Calculated properties

compound	symmetry	system	theory	remark	net spin magnetic moment per cell [μB]	largest atomic spin magnetic moment [μB]
Na2BeGeSe4	I-4	neutral selenium on the sodium site (site 2 of 2), simulation box of 32 atoms	HSE06	doubtful	1	0.366
P2S5	C2/c	Si substituting for P, 1 in 8	rVV10	doubtful	0.365	0.121